[B2GP-PLYP-D3(BJ)//ωB97X-D3(BJ)] gas-phase dissociative electron attachment e⁻ + PdCpH → PdH + Cp⁻ (remark: not checked against measurements): thermochemical threshold energy at 0 K = 0.46 eV
[r2SCAN+rVV10] polar Pca2₁ phase of ZrO₂ with 6.25 cat.% Y and H on 3.12% of anion sites, stress-free, one quasi-random Zr30Y2O62H2 cell: volume per cation site = 34.16 Å³, mean polar displacement of the anions from their fluorite sites = 0.278 Å
[PBEsol on HSE06 geometries] HfSiO4 (I41/amd), N on O's site next to Y on Hf's site, charge 0, spin 1, about Cs symmetry, nucleus: O with 1 Si at 1.60 Å and 2 Hf at 2.12 to 2.27 Å, 2.7 Å from the atom with the most spin, mean of 2 alike (remark: the sign means little, as η is near 1): quadrupole coupling eQVzz/h of ¹⁷O = -2.09 MHz
[ωB97X-D3(BJ)] gas-phase reaction Rh(C2H5C5H4)(CO)2 + PH₃ → Rh(PH₂)(CO)₂ + C2H5C5H5, EtCpH: 1-ethylcyclopentadiene: Rh-P distance (new bond in the first product) = 2.27 Å, Rh-P Mayer bond order (new bond in the first product) = 0.99, Hirshfeld charge on the Rh in the first product = 0.16 e, H-C distance (new bond in the second product) = 1.11 Å, H-C Mayer bond order (new bond in the second product) = 0.92
[rev-vdW-DF2//r2SCAN+rVV10] restructured bare (001) surface of monoclinic ZrO₂ following exchange of 5.6 oxygen atoms per nm² for 2 F apiece, reaction O(surface) + 2 HF(g) → 2 F(surface) + H2O(g), 1.07 nm² cell (remark: not checked against measurements): mean reaction energy (from zero up to this coverage) = -2.15 eV, mean reaction energy (from 2.8 per nm² up to this coverage) = -1.77 eV
[r2SCAN] added chlorine atom in amorphous Ru₈₀P₂₀, in one cell, at the highest saddle of the easiest endless path, with nearby atoms Ru 2.25, Ru 2.27, Ru 2.29, Ru 2.37 Å away, without zero-point energy (remark: not checked against measurements; a site's energy may be too low, if the glass itself settled; a most stable site has a host atom moved to another place, and a lower one may have been missed; for H in metallic glasses such barriers are mostly above the measured ones; a learned potential made the glass): activation energy of diffusion = 1.99 eV
[r2SCAN+rVV10] PdCl₂ bulk phase (Pnnm), etch reaction PdCl2(s) + 2 N2H4(g) → PdCl2(N2H4)2(g): overall reaction energy per atom removed = -1.22 eV
[RPBE//r2SCAN+rVV10] hydroxylated α-Al₂O₃(0001) surface with 15.3 nm⁻² of bridging OH, reaction O-Zr(NMe2)3* + H2O → O-Zr(NMe2)2(OH)* + HNMe2 (co-reactant's ligand exchange; following O-H* + Zr(NMe2)4 → O-Zr(NMe2)3* + HNMe2; the grafted Zr is bonded to one O and two OH of the surface), 1.37 nm² cell (remark: r2SCAN+rVV10 missed its lab check on barriers; a lower path may exist): activation barrier (from an intermediate) = 0.66 eV, transition-state energy (relative to the separated reactants) = 0.17 eV, reverse barrier (from an intermediate) = 0.69 eV, overall barrier (largest rise from any state to a later one, desorption included) = 0.66 eV
[rev-vdW-DF2] reaction Mo(CH2CHCH2)Cp(CO)2* → Mo(CH2CHCH2)Cp(CO)* + CO* on Mo(321) precovered with 10.8 O per nm², 1.67 nm² cell (remark: this method missed its lab check on clean surfaces' barriers; the barrier may be far too high, as the path may not begin at the reactant's lowest pose; the saddle has no imaginary mode on a rigid slab; the clean surface was searched harder than the layer; it binds differently on the clean surface): energy of the transition state less that on the clean surface, both relative to the gas = 5.70 eV
[RPBE//r2SCAN+rVV10] bare β-Si3N4(0001), reaction HfCl4 → HfCl3* + Cl* (dissociative adsorption), 1.50 nm² cell (remark: r2SCAN+rVV10 missed its lab check on barriers; a higher saddle may lie on the way; other bonds change too; the saddle covers only a later part of the step; the saddle covers only part of the step): reverse barrier = 2.14 eV
[PBE0-D3(BJ)//ωB97X-D3(BJ)] the reactant complex of the gas-phase protolysis MoBr4 + HN(CH3)2 → Mo(N(CH3)2)Br3 + HBr, triplet (remark: not checked against measurements): enthalpy at 298 K relative to the separated reactants = -110.7 kJ/mol
[r2SCAN+rVV10] uncovered GaSb (110) crystal face, etch step CH2F2(g) → CH2F (on 1 Sb) + F (on 1 Ga) (CH2F2 breaking its C-F bond), 1.58 nm² cell (remark: charges from the smooth valence density): Bader charge of the reacting Ga atom at the transition state = 0.64 e, Bader charge of the reacting C atom at the transition state = 0.71 e, Bader charge of the reacting F atom at the transition state = -0.68 e
[LDA] polar orthorhombic (Pca21) ZrO2 with Zn on 3.12% of the cation sites and compensating vacancies on 1.56% of the O sites, (001) film at +2% biaxial strain, one quasi-random Zr31ZnO63 cell, lowest unconstrained path found for polarization reversal in 32 formula units (remark: not checked against measurements; the path passes a structure below both polar states): switching barrier = 15.8 meV per formula unit
[detailed balance with unit sticking on optB88-vdW//rev-vdW-DF2] Ni(tmeda)Cl2 adsorbed on Al-terminated Ni2Al3(10-11), tmeda: tetramethylethylenediamine (remark: the same calculation in rev-vdW-DF2 missed its lab check on binding energies): log10 of the desorption rate constant in s⁻¹ (200 °C) = -35.5, log10 of the desorption rate constant in s⁻¹ (300 °C) = -26.3, log10 of the desorption rate constant in s⁻¹ (400 °C) = -19.9
[r2SCAN+rVV10] perovskite BaZrO₃ with 1 Ga substituting for Zr and 1 H interstitial per 8 formula units, lowest arrangement found, stress-free, space group Pm, pseudocubic axes a ≤ b ≤ c (remark: this method missed its lab check; its symmetry isn't settled): soft-mode frequency along a = 118 cm-1, soft-mode frequency along b = 123 cm-1, soft-mode frequency along c = 111 cm-1, soft-mode share of the ionic permittivity along a = 0.25, soft-mode share of the ionic permittivity along b = 0.25, soft-mode share of the ionic permittivity along c = 0.32
[binary-encounter-Bethe (BEB) theory on G0W0 levels//ωB97X-D3(BJ)] gaseous Ga(CF3), name: (trifluoromethyl)gallium (remark: not checked against measurements): electron-impact ionization rate coefficient (Maxwellian electrons, kT = 2 eV) = 1.8e-16 m³/s, electron-impact ionization rate coefficient (Maxwellian electrons, kT = 3 eV) = 1.3e-15 m³/s, electron-impact ionization rate coefficient (Maxwellian electrons, kT = 5 eV) = 8.2e-15 m³/s, electron-impact ionization rate coefficient (Maxwellian electrons, kT = 10 eV) = 4.6e-14 m³/s